## Cs3KHgSe3 (space group P-62c)
r²SCAN+rVV10 results
mass per unit volume: 4.56 g/cm³
formation energy with respect to competing phases: 61 meV per atom
cohesive energy E_c: 2.61 eV/atom

## WReOsB (space group Cmc21)
r²SCAN results
net spin moment: 0.00 Bohr magnetons per atom

## KCu2CrCl6 (space group R-3)
PBE results
formation energy per atom: -1.05 eV/atom

## cubic perovskite cesium lead fluoride
r²SCAN results
mass per unit volume: 5.84 g/cm³
formation energy with respect to competing phases: 12 meV per atom
cohesive energy E_c: 3.92 eV/atom
measured: density = 6 g/cm³

## KNaTaNbO6 (space group R-3)
HSE06 results
calculated E_g: 5.81 eV

## BaHgO2 (space group P63/mmc)
PBEsol, harmonic results
minimum PBEsol ω_opt at Γ (< 0 if imaginary): 22 cm^-1
PBEsol maximum zone-center phonon frequency without the nonanalytic term: 718 cm^-1
minimum phonon wavenumber over wave vectors that double the unit cell (DFT-PBEsol, negative when imaginary): 12 cm^-1
PBEsol minimum phonon frequency ω_min (negative if imaginary, otherwise set to 0): 0 cm^-1
highest phonon frequency calculated with PBEsol: 718 cm^-1
average phonon wavenumber in GGA-PBEsol: 225 cm^-1

## KBr3 (potassium tribromide) (space group Pnma)
PBE results
average volume per atom: 36.1 Å^3/atom

## WNi (space group I41/amd)
r²SCAN results
average volume per atom: 13.3 Å^3/atom

## LiFeF3 (space group Cc)
r²SCAN+U results
average volume per atom: 10.7 Å^3/atom

## OsOF3 (space group Aem2)
r²SCAN results
largest local moment: 0.95 μB
volume magnetization μ_0M: 0.00 T
min(E_non-FM) − E_FM: -234 meV per magnetic atom

## Na2ScInBr6 (space group P-3)
r²SCAN+rVV10 results
mass per unit volume: 3.75 g/cm³
formation energy with respect to competing phases: 25 meV per atom
cohesive energy E_c: 3.43 eV/atom

## Mg4Mn5(AsO4)6 (space group P21/c)
r²SCAN+U results
formation energy per atom: -2.04 eV/atom

## wurtz-kesterite Ag2ZnSiS4
HSEsol results
net spin moment: 0.00 Bohr magnetons per atom

## MgMoB4 (space group P6/mmm)
r²SCAN results
formation energy per atom: -0.32 eV/atom

## Ba2CrRuO6 (space group R-3m)
r²SCAN results
average volume per atom: 13.5 Å^3/atom

## BaNi2PtO6 (space group P312)
PBE+U results
remark: the magnetic order is undecided
net spin moment: 0.20 Bohr magnetons per atom

## GdYSc2O6 (space group Pmc21)
PBE results
mass per unit volume: 5.69 g/cm³
formation energy with respect to competing phases: 25 meV per atom
cohesive energy E_c: 7.00 eV/atom

## BaSrPtH6 (space group Aea2)
r²SCAN results
mass per unit volume: 5.94 g/cm³
formation energy with respect to competing phases: 7 meV per atom
cohesive energy E_c: 3.28 eV/atom

## FeO2 (iron dioxide) (space group Fddd)
r²SCAN+U results
formation energy per atom: -1.13 eV/atom

## LiLu2SbO6 (space group P21/c)
HSE06 results
average volume per atom: 11.7 Å^3/atom

## LiAgBa2Br6 (space group C2/m)
BEEF-vdW results
average volume per atom: 31.7 Å^3/atom

## LiCo2S2 (space group P4mm)
r²SCAN results
largest local moment: 2.18 μB
volume magnetization μ_0M: 0.00 T
magnitude of the spin polarisation P at the Fermi energy: 0.0 %
min(E_non-FM) − E_FM: -4 meV per magnetic atom

## Sr2PtH5 (space group Cmmm)
r²SCAN results
net spin moment: 0.00 Bohr magnetons per atom

## WCl3 (tungsten(III) chloride) (space group R-3)
r²SCAN+U results
average volume per atom: 25.8 Å^3/atom

## cubic perovskite BaNbO3 (space group Pm-3m)
r²SCAN results
mass per unit volume: 6.70 g/cm³
formation energy with respect to competing phases: -34 meV per atom
cohesive energy E_c: 6.51 eV/atom

## RbCuSe2 (space group Cmcm)
r²SCAN results
average volume per atom: 36.1 Å^3/atom

## Rb2Ti6O13 (rubidium hexatitanate) (space group C2/m)
HSE06 results
net spin moment: 0.00 Bohr magnetons per atom

## Cs3Ra2SbBr4 (space group R-3m)
HSE06 results
calculated E_g: 1.59 eV

## LaOSe (space group Cmce)
r²SCAN+rVV10 results
modulus of rigidity: 43 GPa
elastic modulus (E): 112 GPa

## CaAl2O4 (space group Fd-3m)
r²SCANh results
net spin moment: 0.00 Bohr magnetons per atom

## NaLi2Cl3 (space group P21/c)
PBEsol results
average volume per atom: 22.0 Å^3/atom

## Pb2Bi2Te4S (space group P-3m1)
r²SCAN+rVV10 results
mass per unit volume: 7.73 g/cm³
formation energy with respect to competing phases: 10 meV per atom
cohesive energy E_c: 3.11 eV/atom